* FrInTl2 (P21/m), neutral thallium self-interstitial, supercell of 32 atoms: HSE12s density of electronic states g(E) within roughly 0.4 eV on either side of the Fermi level 0.416 states/eV per atom
* MgPt2In (I4/mmm), neutral Pt-on-Mg antisite, 32-atom cell: optB88-vdW density of electronic states g(E) within roughly 0.4 eV on either side of the Fermi level 0.295 states/eV per atom
* Pt13Ni3 (Amm2): PBEsol density of electronic states g(E) within roughly 0.4 eV on either side of the Fermi level 1.488 states/eV per atom, near-EF spin polarization -22.07 %, maximum atom-resolved spin moment 0.826 μ_B
* Sn6V6Y (P6/mmm), indium on the tin site (6-fold site), x_In = 5.56%: r2SCAN+SOC density of electronic states g(E) within roughly 0.4 eV on either side of the Fermi level 0.582 states/eV per atom